Relaxed structures from a DFT study of Ti on In's site at the In core of the 90° Shockley partial in InP (F-43m)

They can include metastable forms and reference structures, such as a clean host or a free molecule. Learned potentials proposed many of the starting structures, and made any amorphous part.

The defect in the dipole's cell (In287P288Ti, charge +3), relaxed in r2SCAN:
576
Lattice="20.4103 -20.5032 0.021 22.9027 20.5032 -0.0398 0 0 16.707" pbc="T T T"
P 11.418 -10.677 0.016
P 18.674 -10.673 0.006
In 21.088 -9.821 0.004
In 28.279 -9.819 0.004
P 21.134 -7.26 0.008
P 28.304 -7.267 0.01
In 23.545 -6.398 0.006
In 30.703 -6.429 0.028
P 30.78 -3.865 0.013
P 37.693 -3.926 -0.003
P 23.688 -3.838 0.003
In 18.912 -2.98 -0.002
In 26.097 -2.961 -0.004
P 19.285 -0.437 -0.001
P 36.882 2.934 -0.01
P 22.058 2.987 -0.005
In 17.397 3.914 0.005
In 24.484 3.861 -0.01
P 17.445 6.45 0.011
P 24.594 6.415 -0.005
P 31.884 6.352 0.036
In 34.308 7.239 -0.012
In 19.84 7.289 0
In 27.018 7.255 -0.001
P 12.656 9.79 -0.016
P 19.841 9.835 0.005
P 27.049 9.817 -0.009
In 15.047 10.639 0.035
In 22.237 10.691 -0.01
In 29.469 10.664 0.002
P 22.178 13.248 -0.019
P 29.435 13.23 -0.024
In 17.393 14.031 -0.004
In 24.58 14.092 -0.029
In 31.868 3.772 0.111
P 15.007 13.182 0.09
In 14.56 0.599 0.206
In 33.184 -3.085 0.29
P 33.933 -0.614 0.9
In 12.028 0.653 1.404
P 36.007 -0.628 1.738
In 12.659 -6.297 2.044
P 12.724 -3.696 1.96
P 7.14 -0.47 2.049
P 30.041 -0.502 2.009
In 4.674 0.431 2.043
In 25.367 0.444 1.991
In 40.857 0.449 2.032
P 11.455 3.077 1.976
In 6.759 3.908 1.994
In 13.821 3.978 2.041
In 9.079 7.278 2.041
In 23.224 17.51 2.04
P 22.863 20.06 2.034
P 17.632 -17.506 2.083
In 20.037 -16.642 2.086
P 19.914 -14.089 2.091
P 27.095 -14.062 2.071
In 15.029 -13.269 2.094
In 22.316 -13.234 2.087
P 15.035 -10.685 2.092
P 22.285 -10.679 2.091
P 29.457 -10.689 2.087
In 31.866 -9.898 2.088
In 10.213 -9.788 2.108
In 17.459 -9.816 2.091
In 24.683 -9.817 2.091
P 31.847 -7.364 2.095
P 24.718 -7.265 2.092
P 10.229 -7.195 2.088
P 17.506 -7.242 2.095
In 19.938 -6.401 2.094
In 27.119 -6.421 2.091
P 5.199 -3.85 2.089
P 27.221 -3.865 2.082
P 20.081 -3.837 2.097
In 36.513 -3.141 2.101
In 7.626 -3.021 2.107
In 22.513 -2.968 2.083
In 29.619 -3.042 2.097
In 15.259 -2.949 2.072
P 22.914 -0.426 2.057
In 18.228 0.438 2.138
P 4.404 2.981 2.057
P 18.498 2.985 2.096
P 25.701 2.989 2.065
In 35.545 3.715 2.076
In 28.16 3.817 2.073
In 20.901 3.858 2.092
P 35.509 6.313 2.065
P 21.002 6.41 2.09
P 28.24 6.384 2.081
P 13.854 6.496 2.081
In 30.675 7.225 2.128
In 16.262 7.286 2.098
In 23.406 7.276 2.086
P 16.25 9.823 2.118
P 23.431 9.833 2.081
P 30.703 9.809 2.091
In 18.643 10.673 2.096
In 25.842 10.681 2.078
P 18.587 13.221 2.094
P 25.799 13.243 2.065
In 20.973 14.089 2.074
In 28.212 14.088 2.065
P 20.84 16.645 2.053
In 34.225 -6.534 2.225
P 15.831 -0.447 2.164
P 33.034 2.879 2.249
P 34.164 -3.998 2.412
In 32.346 0.412 2.649
P 12.043 -0.349 3.919
P 39.573 -0.435 4.048
In 28.814 0.423 4.039
In 37.087 0.428 3.986
In 11.582 -2.893 4.112
P 26.422 -0.439 4.133
In 1.147 0.436 4.145
In 7.832 0.666 4.138
P 14.905 2.99 4.132
P 36.856 2.971 4.145
P 7.939 3.144 4.139
In 39.293 3.841 4.124
In 10.363 3.917 4.09
P 10.271 6.45 4.137
P 29.495 13.292 4.15
P 24.44 16.645 4.133
In 19.639 17.528 4.129
P 21.242 -17.518 4.172
In 23.63 -16.649 4.171
P 16.278 -14.101 4.176
P 23.511 -14.102 4.175
In 18.694 -13.237 4.175
In 25.897 -13.238 4.169
P 11.419 -10.69 4.189
P 18.671 -10.673 4.178
P 25.859 -10.695 4.176
In 28.256 -9.869 4.175
In 13.829 -9.778 4.17
In 21.086 -9.824 4.177
P 21.131 -7.264 4.179
P 28.25 -7.332 4.179
P 13.856 -7.186 4.152
In 30.663 -6.595 4.19
In 16.307 -6.372 4.188
In 23.54 -6.401 4.176
In 9.018 -6.303 4.179
P 30.639 -4.073 4.168
P 37.705 -3.9 4.202
P 16.42 -3.803 4.199
P 23.673 -3.844 4.172
P 9.045 -3.686 4.167
In 3.937 -3.008 4.17
In 18.893 -2.971 4.186
In 26.083 -2.986 4.165
P 3.572 -0.454 4.158
P 19.334 -0.435 4.242
In 14.586 0.438 4.199
In 21.775 0.44 4.181
P 29.351 2.941 4.184
P 22.082 2.987 4.171
In 17.317 3.845 4.171
In 24.504 3.855 4.158
P 31.878 6.344 4.24
P 17.408 6.398 4.186
P 24.613 6.416 4.166
In 34.308 7.223 4.159
In 12.663 7.3 4.171
In 19.81 7.257 4.177
In 27.034 7.27 4.165
P 12.644 9.83 4.179
P 19.829 9.81 4.179
P 27.074 9.839 4.162
In 15.055 10.625 4.214
In 22.226 10.678 4.17
In 29.496 10.706 4.171
P 22.175 13.235 4.161
In 17.395 14.049 4.188
In 24.575 14.087 4.152
In 31.848 3.764 4.331
P 15.027 13.16 4.267
In 32.923 -3.123 4.491
P 32.244 -0.635 5.129
P 30.164 -0.636 5.949
P 36.122 -0.501 6.13
In 40.824 0.438 6.137
In 11.392 0.638 6.123
In 29.58 -3.13 6.241
In 7.637 -3.005 6.231
P 4.413 2.984 6.239
P 11.467 3.128 6.245
In 28.126 3.848 6.246
P 35.558 6.401 6.25
In 9.081 7.285 6.232
In 25.848 10.679 6.25
P 25.806 13.243 6.238
In 20.976 14.098 6.246
In 28.219 14.091 6.234
P 20.838 16.656 6.22
In 23.225 17.521 6.219
P 22.863 20.072 6.179
P 17.611 -17.513 6.254
In 20.025 -16.654 6.257
P 19.905 -14.098 6.264
P 27.097 -14.052 6.268
In 15.071 -13.223 6.265
In 22.309 -13.243 6.265
P 15.051 -10.653 6.256
P 22.277 -10.687 6.266
P 29.459 -10.68 6.265
In 31.862 -9.871 6.296
In 10.215 -9.793 6.277
In 17.475 -9.807 6.268
In 24.675 -9.826 6.262
P 24.705 -7.275 6.266
P 31.847 -7.336 6.304
P 10.228 -7.199 6.271
P 17.52 -7.24 6.269
In 19.949 -6.4 6.269
In 27.108 -6.449 6.268
In 12.663 -6.323 6.26
P 27.185 -3.897 6.264
P 5.212 -3.845 6.252
P 20.09 -3.842 6.268
P 12.73 -3.722 6.263
In 22.52 -2.976 6.265
In 36.506 -3.047 6.274
In 15.237 -2.919 6.306
P 7.17 -0.446 6.271
P 22.919 -0.435 6.275
In 4.698 0.435 6.255
In 18.093 0.45 6.3
In 25.337 0.458 6.253
P 18.481 2.986 6.26
P 25.682 3 6.258
In 20.897 3.85 6.252
In 35.64 3.84 6.274
In 6.761 3.919 6.277
In 13.897 3.925 6.254
P 21.002 6.407 6.261
P 28.23 6.407 6.262
P 13.85 6.455 6.255
In 16.254 7.278 6.276
In 23.409 7.27 6.253
In 30.662 7.252 6.305
P 16.248 9.816 6.302
P 23.436 9.83 6.255
P 30.698 9.827 6.267
In 18.645 10.662 6.267
P 18.596 13.209 6.266
In 34.238 -6.522 6.37
P 15.607 -0.368 6.403
P 33.22 2.938 6.429
P 34.19 -3.982 6.486
In 33.842 0.462 6.818
P 10.589 -0.491 8.222
In 29.121 0.432 8.191
In 37.362 0.404 8.162
P 21.238 -17.518 8.342
P 23.519 -14.097 8.349
In 28.28 -9.814 8.349
P 13.888 -7.227 8.33
In 11.29 -3 8.282
In 26.098 -2.962 8.346
P 39.752 -0.452 8.267
P 26.629 -0.434 8.262
In 1.145 0.434 8.318
In 21.729 0.446 8.342
P 36.884 2.936 8.341
P 7.957 3.03 8.336
P 22.061 2.989 8.349
P 29.389 2.972 8.311
In 24.487 3.864 8.344
In 39.296 3.854 8.317
P 24.597 6.418 8.349
P 10.27 6.478 8.328
In 34.307 7.239 8.343
P 27.051 9.822 8.345
In 22.244 10.7 8.344
P 29.438 13.237 8.333
P 22.188 13.257 8.335
In 24.591 14.104 8.328
P 24.464 16.664 8.306
In 19.641 17.496 8.316
In 23.627 -16.651 8.351
P 16.282 -14.09 8.356
In 18.699 -13.235 8.356
In 25.896 -13.196 8.35
P 11.418 -10.677 8.372
P 18.674 -10.673 8.356
P 25.878 -10.652 8.35
In 13.841 -9.807 8.352
In 21.089 -9.821 8.356
P 21.135 -7.261 8.358
P 28.303 -7.264 8.357
In 8.949 -6.404 8.362
In 16.324 -6.383 8.363
In 23.546 -6.399 8.356
In 30.703 -6.429 8.38
P 30.78 -3.865 8.364
P 37.695 -3.924 8.351
P 8.858 -3.835 8.356
P 16.459 -3.809 8.372
P 23.689 -3.838 8.353
In 3.97 -2.992 8.352
In 18.919 -2.979 8.363
P 3.603 -0.44 8.366
P 19.296 -0.437 8.363
In 8.22 0.494 8.404
P 15.035 3.12 8.364
In 17.412 3.931 8.356
In 10.307 3.956 8.361
P 31.883 6.353 8.39
P 17.452 6.464 8.363
In 12.676 7.274 8.352
In 19.849 7.298 8.352
In 27.02 7.259 8.352
P 12.658 9.805 8.352
P 19.847 9.844 8.359
In 15.052 10.645 8.392
In 29.47 10.668 8.356
P 15.009 13.187 8.445
In 17.396 14.034 8.35
In 31.867 3.773 8.464
In 33.183 -3.085 8.642
In 14.584 0.616 8.566
P 33.932 -0.614 9.253
In 12.141 0.625 9.922
P 36.007 -0.627 10.089
P 12.744 -3.741 10.316
In 25.377 0.444 10.345
P 17.635 -17.505 10.432
In 20.042 -16.644 10.434
P 19.916 -14.091 10.439
P 27.089 -14.05 10.427
In 15.03 -13.271 10.447
In 22.319 -13.236 10.438
P 15.036 -10.688 10.445
P 22.287 -10.681 10.44
P 29.451 -10.661 10.44
In 17.462 -9.826 10.446
In 24.684 -9.817 10.442
P 24.719 -7.265 10.442
In 19.944 -6.407 10.449
In 27.119 -6.419 10.441
In 12.67 -6.338 10.398
P 27.222 -3.863 10.432
In 22.523 -2.97 10.438
In 29.62 -3.04 10.449
P 30.041 -0.5 10.361
P 22.927 -0.428 10.411
In 40.864 0.451 10.372
P 4.402 2.982 10.417
P 11.446 3.042 10.415
P 18.511 3.003 10.45
P 25.704 2.99 10.418
In 35.546 3.714 10.428
In 28.163 3.818 10.426
In 6.752 3.915 10.411
In 20.917 3.867 10.447
In 13.806 3.96 10.418
P 35.51 6.312 10.418
P 21.008 6.419 10.443
P 28.241 6.386 10.434
In 9.062 7.312 10.405
In 23.413 7.284 10.44
P 23.438 9.841 10.436
P 30.703 9.811 10.445
In 18.644 10.673 10.449
In 25.849 10.693 10.433
P 18.589 13.222 10.448
P 25.812 13.256 10.42
In 20.975 14.091 10.427
In 28.225 14.111 10.424
P 20.843 16.647 10.405
In 23.228 17.513 10.392
P 22.872 20.063 10.362
In 31.864 -9.886 10.452
In 10.212 -9.787 10.465
P 31.846 -7.354 10.452
P 17.514 -7.254 10.453
P 10.228 -7.193 10.451
P 5.225 -3.826 10.451
P 20.093 -3.843 10.454
In 36.514 -3.138 10.454
In 7.639 -2.934 10.469
In 15.256 -2.937 10.456
In 4.787 0.441 10.466
In 18.268 0.462 10.498
P 13.859 6.479 10.458
In 30.676 7.226 10.482
In 16.263 7.285 10.452
P 16.251 9.822 10.474
In 34.227 -6.53 10.58
P 7.249 -0.386 10.559
P 15.84 -0.395 10.639
P 33.034 2.879 10.602
P 34.165 -3.994 10.766
In 32.347 0.413 11.003
P 12.495 -0.494 12.275
In 37.088 0.427 12.335
P 39.574 -0.435 12.388
In 28.818 0.424 12.394
P 21.231 -17.516 12.524
In 23.621 -16.649 12.527
P 16.279 -14.102 12.529
P 23.508 -14.1 12.528
In 18.697 -13.243 12.527
In 25.895 -13.235 12.528
P 11.421 -10.692 12.543
P 18.676 -10.681 12.531
P 25.854 -10.69 12.531
In 28.247 -9.855 12.53
In 13.833 -9.788 12.528
In 21.09 -9.829 12.53
P 21.137 -7.27 12.533
P 28.247 -7.32 12.534
P 13.862 -7.197 12.515
In 30.661 -6.587 12.546
In 16.312 -6.383 12.541
In 23.545 -6.404 12.53
In 9.02 -6.273 12.539
P 30.638 -4.067 12.523
P 23.68 -3.847 12.527
P 9.042 -3.65 12.536
In 3.932 -2.999 12.525
In 11.595 -2.961 12.465
In 18.906 -2.975 12.54
In 26.088 -2.988 12.52
P 3.541 -0.453 12.491
P 26.427 -0.44 12.488
In 1.132 0.438 12.483
In 21.796 0.441 12.535
P 14.935 2.858 12.472
P 29.353 2.941 12.537
P 22.089 2.989 12.526
P 36.856 2.97 12.497
P 7.906 3.096 12.497
In 17.322 3.847 12.525
In 39.294 3.84 12.475
In 24.512 3.857 12.512
In 10.275 3.975 12.499
P 17.404 6.395 12.54
P 24.616 6.418 12.52
P 10.266 6.501 12.485
In 34.309 7.221 12.513
In 12.664 7.305 12.538
In 19.81 7.253 12.53
In 27.037 7.274 12.519
P 12.649 9.835 12.536
P 19.827 9.806 12.532
P 27.078 9.844 12.516
In 22.224 10.676 12.524
In 29.5 10.714 12.524
P 22.173 13.233 12.514
P 29.503 13.301 12.506
In 17.397 14.051 12.541
In 24.574 14.087 12.506
P 24.437 16.644 12.485
In 19.639 17.529 12.48
P 37.705 -3.899 12.555
P 16.433 -3.812 12.555
P 19.357 -0.44 12.594
Ti 14.679 0.431 12.558
P 31.878 6.343 12.594
In 15.057 10.628 12.57
P 15.028 13.162 12.621
In 8.403 0.582 12.667
In 31.849 3.763 12.685
In 32.923 -3.12 12.845
P 32.246 -0.633 13.483
In 10.897 0.586 13.991
P 30.166 -0.633 14.305
P 36.128 -0.5 14.484
In 40.81 0.435 14.484
P 11.45 3.033 14.535
P 22.841 20.068 14.516
P 17.604 -17.515 14.608
In 20.017 -16.654 14.611
P 19.903 -14.098 14.62
P 27.088 -14.061 14.624
In 15.072 -13.226 14.62
In 22.308 -13.244 14.618
P 15.052 -10.655 14.615
P 22.277 -10.688 14.623
P 29.452 -10.664 14.619
In 31.858 -9.865 14.647
In 10.214 -9.792 14.629
In 17.478 -9.815 14.62
In 24.675 -9.827 14.62
P 17.526 -7.251 14.619
P 24.706 -7.275 14.623
P 10.227 -7.199 14.621
In 19.953 -6.406 14.621
In 27.108 -6.448 14.628
In 12.663 -6.33 14.622
P 5.199 -3.857 14.6
P 27.186 -3.896 14.622
P 20.098 -3.847 14.621
P 12.721 -3.733 14.637
In 29.581 -3.127 14.597
In 22.526 -2.978 14.618
In 36.507 -3.046 14.627
In 7.599 -2.937 14.602
In 15.212 -2.911 14.627
P 7.015 -0.436 14.579
P 22.926 -0.437 14.632
In 4.637 0.436 14.596
In 18.104 0.457 14.634
In 25.343 0.458 14.609
P 4.388 2.987 14.596
P 18.482 2.991 14.613
P 25.684 2.999 14.613
In 13.842 3.842 14.58
In 28.128 3.848 14.6
In 35.642 3.839 14.628
In 6.75 3.9 14.593
In 20.9 3.851 14.606
P 13.855 6.394 14.589
P 21 6.406 14.616
P 28.23 6.407 14.616
P 35.56 6.399 14.603
In 9.062 7.304 14.579
In 16.242 7.26 14.632
In 23.408 7.268 14.606
P 23.432 9.826 14.608
P 30.699 9.827 14.619
In 18.639 10.653 14.621
In 25.844 10.674 14.603
P 18.592 13.201 14.619
P 25.8 13.236 14.591
In 20.97 14.093 14.598
In 28.212 14.087 14.587
P 20.831 16.651 14.573
In 23.216 17.517 14.569
P 31.846 -7.331 14.657
In 34.238 -6.521 14.724
P 15.574 -0.322 14.669
In 30.663 7.251 14.658
P 16.243 9.801 14.655
P 34.19 -3.98 14.84
P 33.221 2.937 14.783
In 33.846 0.462 15.172
P 10.572 -0.451 16.36
In 29.12 0.432 16.548
In 37.364 0.402 16.519
In 11.259 -2.926 16.628
P 39.755 -0.452 16.626
P 26.628 -0.434 16.62
In 8.194 0.437 16.63
In 10.292 3.936 16.607
P 21.224 -17.517 16.7
In 23.613 -16.647 16.698
P 16.282 -14.091 16.713
P 23.514 -14.094 16.707
In 18.699 -13.235 16.712
In 25.895 -13.2 16.699
P 25.877 -10.655 16.709
In 13.839 -9.802 16.709
P 13.884 -7.221 16.695
In 8.944 -6.402 16.708
In 16.321 -6.381 16.699
P 8.849 -3.838 16.691
P 16.452 -3.809 16.687
In 3.949 -3.007 16.691
P 3.509 -0.464 16.688
In 1.083 0.431 16.672
In 21.72 0.444 16.689
P 7.949 2.993 16.654
P 29.389 2.972 16.666
P 15.02 3.098 16.694
In 39.294 3.853 16.673
P 10.264 6.464 16.652
In 12.673 7.255 16.672
P 24.445 16.65 16.658
In 19.639 17.495 16.67
